Computed values

cubic double perovskite Ba2YNbO6(110), outermost layer 2 O, subsurface Ba2YNbO2
functional: r²SCAN
position of filled surface states above the valence band edge: 0.40 eV
energy of the lowest unoccupied surface state below the CBM: 0.18 eV
average surface stress (fxx + fyy)/2 (positive in tension): -0.1 N/m

ZnO, Al-Si pair (Al_Zn–Si_Zn)
functional: HSE06
net spin moment at charge +3: 0 μ_B

Cu2Ga2Te3S(11-1) in C2, No. 5, outermost layer CuGaTeS, subsurface GaTe, from the bulk band edges
functional: r²SCAN+rVV10
CBM depth below vacuum: 4.11 eV

B2 AuZn(111), outermost layer a half-occupied layer of Zn, subsurface Au
functional: r²SCAN
average surface stress (fxx + fyy)/2 (positive in tension): 1.9 N/m

DyRh2Ge2(103) in I4/mmm, No. 139, outermost layer Rh, subsurface Ge
functional: r²SCAN
average surface stress (fxx + fyy)/2 (positive in tension): -0.1 N/m

kesterite Cu2BeSnSe4(110), outermost layer a half-occupied layer of Se, subsurface CuBe, from the bulk band edges
functional: HSE06
E_vac − E_VBM: 6.17 eV

kesterite Ag2ZnGeS4 in I-4, No. 82, missing S atom
functional: r²SCAN with HSE06 band edges
full width at half maximum of the emission band at 300 K for electron capture at charge +1: 0.41 eV

SrRhIrGa2(101) in I-4m2, No. 119, outermost layer Ga, subsurface Ir and, on the other side, outermost layer Ga, subsurface Rh
functional: r²SCAN
averaged surface energy E_surf: 1.47 J/m²
average of the principal surface stresses (mean of both faces, tension positive): 0.1 N/m

KNbF6(110) in P4_2/mcm, No. 132, outermost layer F, subsurface 2 F
functional: r²SCAN
position of filled surface states above the valence band edge: 0.13 eV
average surface stress (fxx + fyy)/2 (positive in tension): 0.3 N/m

PbB4O7 in Pmn2_1, No. 31, Pb interstitial
functional: r²SCAN with HSE06 band edges
remark: further charges may be stable
transition level (4+/2+) above Ev: 0.92 eV
transition level (4+/2+) below Ec: 4.70 eV
double donor level (2+/1+) above Ev: 3.58 eV
double donor level (2+/1+) below Ec: 2.04 eV
donor level (1+/0) above Ev: 4.01 eV
donor level (1+/0) below Ec: 1.61 eV

Mo5As4(110) in I4/m, No. 87, outermost layer As, subsurface Mo
functional: r²SCAN
change in distance of the outermost As atoms from the slab midplane on relaxation: 0.09 Å

Hg3ZnS4 in P-43m, No. 215, antisite S on the Zn sublattice, in the growth that favours it most
functional: r²SCAN+rVV10 with HSE06 band edges
formation energy with the Fermi level at midgap: 1.64 eV

Sr5Al9 in R-3m, neutral Al vacancy, site 6c at 0 0 0.38, Al-rich
functional: r²SCAN
E_form: 1.37 eV

ZrSnF6 in P2/c, No. 13
functional: r²SCAN+rVV10
first-neighbor distance r(Zr–F): 2.04 Å
first-neighbor distance r(Sn–F): 2.18 Å

SnxSi1−xO2 (x = 0.881) in P4_2/mnm, No. 136, statistically disordered mixed crystal
functional: HSE06
calculated band gap with SOC: 2.90 eV
calculated bowing parameter b of the energy gap: 4.99 eV

CaV4O6 in Cmcm, No. 63
functional: r²SCAN
V/N: 10.3 Å³/atom

Cd4SeS3 in R3m, V on Cd's site, site 3a at 0 0 0
functional: r²SCAN+rVV10 with HSE06 band edges
zero-phonon energy for hole capture at a centre of charge 0: 1.50 eV
E_rel (h⁺ capture at q = 0): 0.40 eV
avg. phonon energy (h⁺ capture at q = 0): 25 meV
lower-bound estimate of the Huang–Rhys parameter S for hole trapping in charge state 0: 16.0
classical hole capture barrier (q = 0): 0.75 eV
vertical emission energy for radiative hole capture by the 0 state: 1.10 eV

Ti2Rh2SbAs in Pm, No. 6, missing As atom, site 1b at 0.62 0.5 0.37
functional: r²SCAN with HSE06 band edges
remark: further charges may be stable
full width at half maximum of the emission band at 300 K for electron capture at charge 0: 0.20 eV

Tl3BSe3 in P2_1/m, No. 11, Tl interstitial
functional: r²SCAN+rVV10 with HSE06 band edges
number of unpaired electrons in the +1 charge state: 0.00
number of unpaired electrons in the 0 charge state: 1

Sc4BiSb3 in I4/mmm, No. 139, Bi–Sb exchange defect, charge: 0
functional: r²SCAN+rVV10
energy cost of swapping two nearby atoms: -0.03 eV

alpha-quartz SiO2 in P3221, B on Si's site next to interstitial H
functional: PBE0
pair binding energy ((B_Si–H_i) (q = +1) formed from B_Si (q = 0) + H_i (q = +1), positive means attraction): 0.48 eV
pair binding energy ((B_Si–H_i) (q = 0) formed from B_Si (q = -1) + H_i (q = +1), positive means attraction): 2.28 eV

AlTaO4 in I4_1md, No. 109, missing Ta atom
functional: r²SCAN with HSE06 band edges
remark: further charges may be stable
number of unpaired electrons in the +1 charge state: 0.00
number of unpaired electrons in the 0 charge state: 1
number of unpaired electrons in the -1 charge state: 0.00
number of unpaired electrons in the -2 charge state: 1
number of unpaired electrons in the -3 charge state: 2
number of unpaired electrons in the -4 charge state: 1

Sr4As2Te(111) in Fd-3m, No. 227, outermost layer a half-occupied layer of As, subsurface Te
functional: r²SCAN+rVV10
workfunction: 3.71 eV

K2HgCl4·H2O(010) in Pbam, No. 55, outermost layer KCl2, subsurface K, from the bulk band edges
functional: HSE06
CBM depth below vacuum: 2.72 eV